First-principles data

According to MACE-MPA-0 (machine-learned potential), Fe9PtSn2 (Cmmm) has an energy of formation of 0.06 eV/atom.
According to PBE, B27 iron monoboride (remark: doubtful: it includes the strain energy of another functional's geometry) has an energy of formation of -0.36 eV/atom. As measured, it has a formation enthalpy of -71.13 kJ/mol (298 K).
According to PET-OMat-S (machine-learned potential), Pb4SSeTe2 (Fmmm) has an energy of formation of -0.47 eV/atom.
At the PBE+D3(BJ) level, AuGaSe2 (P4/nmm) shows an energy of formation of -0.23 eV/atom.
According to rev-vdW-DF2, SnGe3Se3Te (Pm) has an energy of formation of -0.22 eV/atom.
According to PBE+D3, 1T-tin diselenide (remark: doubtful: it includes the strain energy of another functional's geometry) has an energy of formation of -0.35 eV/atom. Experimentally, it has a formation enthalpy of -125 kJ/mol (298 K).
According to PBE, BiNbO4 (bismuth niobate) (I-4m2) has an energy of formation of -2.02 eV/atom.
According to PBEsol, Mg3Zn3S5Se (P3m1) has an energy of formation of -1.07 eV/atom.